Task: estimate the a mean-field microkinetic model on r2SCAN+rVV10//rev-vdW-DF2 (worse than guessing on published processes) result for Ru thermal ALD on Ru(0001) with RuCl4 as the precursor and O2 as the co-reactant (doses: 10 Pa for 2 s then 100 Pa for 10 s, with 5 s purges) (remark: this model missed its lab check; the precursor may be bound too weakly, as this method favours another spin; no growth of Ru, with solid RuO2 favoured; that may be false, as this functional puts deposition too far uphill).
Answer: net Ru growth per cycle (100 °C) 0.00 atoms/nm², net Ru growth per cycle (200 °C) 0.00 atoms/nm² and net Ru growth per cycle (300 °C) 0.00 atoms/nm²